SrY2RhO6 [No. 14] | r2SCAN | bulk modulus 121 GPa
La2MnScS5 [No. 36] | r2SCAN | elastic constant (C11) 135 GPa | elastic constant (C12) 47.8 GPa | elastic constant (C13) 61.3 GPa | elastic constant (C22) 108 GPa | elastic constant (C23) 51.6 GPa | elastic constant (C33) 109 GPa
UBC [No. 63] | r2SCAN | interband ε2 (0.5 eV) 40 | interband ε2 (0.75 eV) 31 | interband ε2 (1 eV) 30 | interband ε2 (1.25 eV) 32 | interband ε2 (1.5 eV) 30 | interband ε2 (2 eV) 20
Ni6GeAs [No. 123] | r2SCAN | reflectance (450 nm) 56 % | reflectance (550 nm) 66 % | reflectance (633 nm) 70 % | reflectance (650 nm) 71 %
Cs5AsP4S12 [No. 84] | HSE06 | calculated least direct gap 3.14 eV | calculated band gap with spin-orbit coupling 3.05 eV
Y2FeRu3 [No. 166] | r2SCAN | unscreened plasma energy of free electrons 3.70 eV | least unscreened plasma energy over polarisations 3.10 eV | lowest plasmon 9.71 eV | plasmonic quality −ε1/ε2 at 633 nm 0.34 | sunlight absorbed by an opaque piece 34 % | daylight through a 10 nm film 16 %
SrZnSi [No. 12] | HSE06 | calculated band gap 0.0 eV
Y2NiIr2 [No. 71] | r2SCAN | reflectance (450 nm) 52 % | reflectance (550 nm) 51 % | reflectance (633 nm) 55 % | reflectance (650 nm) 56 %